First-principles data

PbRuTeO6 (P312), at 10 GPa by PBEsol+DMFT => largest paramagnetic-state d-shell local moment at long times 1.625 μB, largest instantaneous d-electron local moment 2.009 μB
cubic perovskite BaNbO3 (Pm-3m), at 10 GPa by PBEsol+DMFT => largest paramagnetic-state d-shell local moment at long times 0.163 μB, largest instantaneous d-electron local moment 1.481 μB, effective mass enhancement 1.208
MnCoNiTl (F-43m, No. 216) by PBEsol+DMFT => largest paramagnetic-state d-shell local moment at long times 3.717 μB, largest instantaneous d-electron local moment 3.838 μB
Ca2Rh2Ag (C2/m) by PBEsol+DMFT => largest paramagnetic-state d-shell local moment at long times 0.165 μB, largest instantaneous d-electron local moment 1.072 μB, effective mass enhancement 1.266
Rh2NiSb (I4/mmm, No. 139) by PBEsol+DMFT => largest paramagnetic-state d-shell local moment at long times 0.407 μB, largest instantaneous d-electron local moment 1.157 μB, effective mass enhancement 1.897
NbRu2Al (Fm-3m, No. 225), uniaxial strain ε = +1.6% along [001] by PBEsol+DMFT => largest paramagnetic-state d-shell local moment at long times 0.075 μB, largest instantaneous d-electron local moment 1.649 μB
CoPt5Fe2 (I4/mmm) by PBEsol+DMFT => largest paramagnetic-state d-shell local moment at long times 2.824 μB, largest instantaneous d-electron local moment 2.980 μB
NbPt3 (Pm-3m, No. 221), (001) plane strained biaxially by -0.5% by PBEsol+DMFT => largest paramagnetic-state d-shell local moment at long times 0.350 μB, largest instantaneous d-electron local moment 1.741 μB, effective mass enhancement 1.171
Fe2Co2Ni3Pt (Fmmm, No. 69) by PBEsol+DMFT => largest paramagnetic-state d-shell local moment at long times 2.443 μB, largest instantaneous d-electron local moment 2.712 μB
CoAlCu (I4mm, No. 107) by PBEsol+DMFT => largest paramagnetic-state d-shell local moment at long times 0.185 μB, largest instantaneous d-electron local moment 1.368 μB, effective mass enhancement 1.368
V2AgPd5 (I4/mmm, No. 139), same cell size and shape as V2NiPd5 by PBEsol+DMFT => largest paramagnetic-state d-shell local moment at long times 2.066 μB, largest instantaneous d-electron local moment 2.611 μB
1T-palladium diselenide, at 5 GPa by PBEsol+DMFT => largest paramagnetic-state d-shell local moment at long times 0.033 μB, largest instantaneous d-electron local moment 0.936 μB, effective mass enhancement 1.031
Mn2SnSe4 (Cmmm, No. 65) by PBEsol+DMFT => largest paramagnetic-state d-shell local moment at long times 4.462 μB, largest instantaneous d-electron local moment 4.508 μB
Ba2RuRhGe2 (P-4m2, No. 115), uniaxial strain ε = -0.5% along [100] by PBEsol+DMFT => largest paramagnetic-state d-shell local moment at long times 0.057 μB, largest instantaneous d-electron local moment 1.430 μB, effective mass enhancement 1.043
HfPdAgSn (F-43m, No. 216), same cell size and shape as HfPdAgAl by PBEsol+DMFT => largest paramagnetic-state d-shell local moment at long times 0.024 μB, largest instantaneous d-electron local moment 0.739 μB, effective mass enhancement 1.005
TaZrVN3 (P3, No. 143), same cell size and shape as TaNbVN3 by PBEsol+DMFT => largest paramagnetic-state d-shell local moment at long times 0.165 μB, largest instantaneous d-electron local moment 1.709 μB, effective mass enhancement 1.133